First-principles data

Formula & System & Method & Remark & Result \\
\hline
clean (001) surface of C54-type TiSi₂ & reaction Hf(NEtMe)4 → Hf(NEtMe)3* + NEtMe* (with further changes of bonds; Hf(NEtMe)4 = tetrakis(ethylmethylamido)hafnium), lateral cell area: 1.57 nm² & optB88-vdW//r2SCAN+rVV10 & r2SCAN+rVV10 missed its lab check on barriers; its electronic state is in doubt; other bonds change too; the saddle may be that of another motion; the slab has a lower form & transition-state energy (relative to the separated reactants) -2.63 eV \\
bare Ru(0001) & bis(ethylcyclopentadienyl)ruthenium adsorbed on a full inhibitor layer of hexafluoroacetylacetone (enol) (bound by Hhfac → C5HO2F6* + ½ H2; 2.5 per nm²), less one molecule per cell,, 1.57 nm² cell, gas at 10 Pa & transition-state theory on rev-vdW-DF2//r2SCAN+rVV10 & not checked against measurements; with estimated vibrations & log10 of the equilibrium fractional coverage by the intact molecule, ignoring reactions (250 °C) -2.6 \\
β-Si₃N₄ (0001) surface without adsorbates & surface N atom (bonded to 2 Si, and to In of the adsorbate; 0.2 Å below the adsorbate-free surface's top heavy atom) beside intact adsorbed InMe3, at a coverage of 0.67/nm² & HSE06 ΔSCF on r2SCAN+rVV10 geometries & its lab check passed, but had no case like this; the surface is metastable, as it has a lower form; partly dissociated, with a bond stretched by over 18%; at best metastable, as a reacted form is lower & core-level N 1s binding energy (from the vacuum level of the adsorbate-free surface, calibrated to one measured line) 402.87 eV; core-level N 1s binding-energy shift (relative to the substrate's own line) 0.22 eV \\
the gas-phase reaction Rh(EtCp)(CO)2 + H2 → RhH(CO)2 + EtCpH & - & ωB97M-V//PBE0-D3(BJ) & not checked against measurements; the saddle lies below the separated products; oxidative addition wasn't searched & activation enthalpy at 298 K (one step, from separated reactants) 156.3 kJ/mol; Gibbs energy of activation at 298 K and 1 bar (one step, from separated reactants) 190 kJ/mol; Gibbs energy of activation at 500 K and 1 bar (one step, from separated reactants) 214 kJ/mol; Gibbs energy of activation at 700 K and 1 bar (one step, from separated reactants) 240 kJ/mol \\